Simulation summary

With r2SCAN + spin-orbit coupling, we obtain for CsAlF$_4$·2H$_2$O (space group #15) a spin splitting ΔE$_{VB}$ of 0.00 meV, a valence-band linear Rashba/Dresselhaus spin-splitting coefficient of 0.00 eV Å, a conduction-band spin splitting of 0.00 meV and a spin-splitting coefficient α for conduction electrons of 0.00 eV Å.
With r2SCAN + spin-orbit coupling, we obtain for AlSnO$_3$ (space group #162) a spin splitting ΔE$_{VB}$ of 0.00 meV, a valence-band linear Rashba/Dresselhaus spin-splitting coefficient of 0.00 eV Å, a conduction-band spin splitting of 0.00 meV and a spin-splitting coefficient α for conduction electrons of 0.00 eV Å.
With r2SCAN + spin-orbit coupling, we obtain for MgSb2Te4 (space group C2/m) a spin splitting ΔE$_{VB}$ of 0.00 meV, a valence-band linear Rashba/Dresselhaus spin-splitting coefficient of 0.00 eV Å, a conduction-band spin splitting of 0.00 meV and a spin-splitting coefficient α for conduction electrons of 0.00 eV Å.
With r2SCAN + spin-orbit coupling, we obtain for La$_2$SnSe$_4$ (space group #12) a spin splitting ΔE$_{VB}$ of 0.00 meV, a valence-band linear Rashba/Dresselhaus spin-splitting coefficient of 0.00 eV Å, a conduction-band spin splitting of 0.00 meV and a spin-splitting coefficient α for conduction electrons of 0.00 eV Å.
With r2SCAN + spin-orbit coupling, we obtain for Cs3SrSn2Br9 (space group P-3m1) a spin splitting ΔE$_{VB}$ of 0.00 meV, a valence-band linear Rashba/Dresselhaus spin-splitting coefficient of 0.00 eV Å, a Δ$_{SO}$ (conduction band) of 0.42 eV, a conduction-band spin splitting of 0.00 meV and a spin-splitting coefficient α for conduction electrons of 0.00 eV Å.
With r2SCAN + spin-orbit coupling, we obtain for BiSbOS2 (space group P4/nmm) a spin splitting ΔE$_{VB}$ of 0.00 meV, a valence-band linear Rashba/Dresselhaus spin-splitting coefficient of 0.00 eV Å, a conduction-band spin splitting of 0.00 meV and a spin-splitting coefficient α for conduction electrons of 0.00 eV Å.
Calculations on Ta$_3$O$_7$F (space group #65) with r2SCAN + spin-orbit coupling yield a spin splitting ΔE$_{VB}$ of 0.00 meV, a valence-band linear Rashba/Dresselhaus spin-splitting coefficient of 0.00 eV Å, a conduction-band spin splitting of 0.00 meV and a spin-splitting coefficient α for conduction electrons of 0.00 eV Å.
With r2SCAN + spin-orbit coupling, we obtain for CsH$_2$PO$_2$ (space group #62) a spin splitting ΔE$_{VB}$ of 0.00 meV, a valence-band linear Rashba/Dresselhaus spin-splitting coefficient of 0.00 eV Å, a conduction-band spin splitting of 0.00 meV and a spin-splitting coefficient α for conduction electrons of 0.00 eV Å.
Calculations on AlTeBr (space group C2/m) with r2SCAN + spin-orbit coupling yield a spin splitting ΔE$_{VB}$ of 0.00 meV, a valence-band linear Rashba/Dresselhaus spin-splitting coefficient of 0.00 eV Å, a conduction-band spin splitting of 0.00 meV and a spin-splitting coefficient α for conduction electrons of 0.00 eV Å.
Calculations on C$_6$H$_7$N$_5$O$_4$S (space group #2) with r2SCAN + spin-orbit coupling yield a spin splitting ΔE$_{VB}$ of 0.00 meV, a valence-band linear Rashba/Dresselhaus spin-splitting coefficient of 0.00 eV Å, a conduction-band spin splitting of 0.00 meV and a spin-splitting coefficient α for conduction electrons of 0.00 eV Å.
Calculations on K2Cd(SeO4)2·2H2O (space group P-1) with r2SCAN + spin-orbit coupling yield a spin splitting ΔE$_{VB}$ of 0.00 meV, a valence-band linear Rashba/Dresselhaus spin-splitting coefficient of 0.00 eV Å, a conduction-band spin splitting of 0.00 meV and a spin-splitting coefficient α for conduction electrons of 0.00 eV Å.
With r2SCAN + spin-orbit coupling, we obtain for C$_{12}$H$_{15}$ClN$_2$O$_2$S (space group #2) a spin splitting ΔE$_{VB}$ of 0.00 meV, a valence-band linear Rashba/Dresselhaus spin-splitting coefficient of 0.00 eV Å, a conduction-band spin splitting of 0.00 meV and a spin-splitting coefficient α for conduction electrons of 0.00 eV Å.
With r2SCAN + spin-orbit coupling, we obtain for Ba13Sn8Si6As22 (space group I-42m) a spin splitting ΔE$_{VB}$ of 7 meV, a valence-band linear Rashba/Dresselhaus spin-splitting coefficient of 0.17 eV Å and a conduction-band spin splitting of 0.00 meV.
With r2SCAN + spin-orbit coupling, we obtain for Cs2Li2BaBr6 (space group C2/m) a spin splitting ΔE$_{VB}$ of 0.00 meV, a valence-band linear Rashba/Dresselhaus spin-splitting coefficient of 0.00 eV Å, a conduction-band spin splitting of 0.00 meV and a spin-splitting coefficient α for conduction electrons of 0.00 eV Å.
Calculations on Na6MoBr12 (space group R-3) with r2SCAN + spin-orbit coupling yield a spin splitting ΔE$_{VB}$ of 0.00 meV, a valence-band linear Rashba/Dresselhaus spin-splitting coefficient of 0.00 eV Å, a Δ$_{SO}$ (conduction band) of 0.17 eV, a conduction-band spin splitting of 0.00 meV and a spin-splitting coefficient α for conduction electrons of 0.00 eV Å.
With r2SCAN + spin-orbit coupling, we obtain for C$_{28}$H$_{28}$Cl$_2$Sn$_2$ (space group #2) a spin splitting ΔE$_{VB}$ of 0.00 meV, a valence-band linear Rashba/Dresselhaus spin-splitting coefficient of 0.00 eV Å, a conduction-band spin splitting of 0.00 meV and a spin-splitting coefficient α for conduction electrons of 0.00 eV Å.